ordered Zn0.75Cd0.25Te (Pm-3m, cubic); PET-OMAD-S (machine-learned potential) (remark: doubtful: the cell and its end members may not have kept one structure); E_mix (ref. CdTe and ZnTe, both Fm-3m): 24.66 meV atom⁻¹
ordered Zn0.5Cd0.5Te (P4/mmm, tetragonal); GGA-PBE (remark: doubtful: it includes the strain energy of another functional's geometry); E_mix (ref. CdTe and ZnTe, both Fm-3m): 30.22 meV atom⁻¹
ordered Zn0.25Cd0.75Te (Pm-3m, cubic); PBE+D3(BJ) (remark: doubtful: it includes the strain energy of another functional's geometry); E_mix (ref. CdTe and ZnTe, both Fm-3m): 24.33 meV atom⁻¹